Computed values

rhombohedral MnRuFeGa in R3m, silicon substituting for gallium (SiGa), substitution level 1/8 by PBEsol -> density of states within about 0.4 eV of the Fermi level 0.621 states/eV per atom, net spin moment of the cell 0.031 μB, largest spin moment on one atom 2.564 μB
monoclinic Nb8Fe2PdSb4 in C2, hafnium substituting for niobium (HfNb), substitution level 1/16 by optB88-vdW -> density of states within about 0.4 eV of the Fermi level 0.763 states/eV per atom